With DD-RSH-CAM, we obtain for interstitial Na in Ge4SeS3 (P-1) (an ordered alloy) (remark: the guest may have taken a host atom's site; this charge state isn't settled) a distance between Na and its nearest neighbor S in the -1 charge state of 2.72 Å. With hybrid DFT (HSE06), we obtain for interstitial Na in stibnite Sb2S3 (Pnma) a distance between Na and its nearest neighbor S in the +1 charge state of 2.73 Å.